DFT results

When a vacancy of Al next to interstitial H in wurtzite AlN in P63mc (charge 0, spin 1, about Cs symmetry, nucleus: Al with 4 N at 1.84 to 1.92 Å, 4.55 Å from the atom with the most spin) is calculated with PBEsol on HSE06 geometries (remark: the isotropic part lacks core polarization), the isotropic component of the aluminum-27 hyperfine interaction is -5.48 MHz and the axial part b of the aluminum-27 hyperfine interaction (A∥ = A_iso + 2b) is 0.64 MHz.

When a vacant O site neighboring a vacant Al site in theta-Al2O3 (charge 0, spin 1/2, on the Al site with 4 O at a mean 1.77 Å and the O site with 3 Al at a mean 1.83 Å, about Cs symmetry, nucleus: Al with 6 O at 1.85 to 2.04 Å, 1.89 Å from the atom with the most spin, mean of 2 alike) is calculated with HSE06 hybrid DFT (remark: the isotropic part lacks core polarization), the isotropic component of the aluminum-27 hyperfine interaction is -24.6 MHz and the axial part b of the aluminum-27 hyperfine interaction (A∥ = A_iso + 2b) is 1.23 MHz.